alpha-Sn in Fd-3m
functional: DFT-PBEsol
total energy relative to the beta-tin structure: 24.64 meV atom⁻¹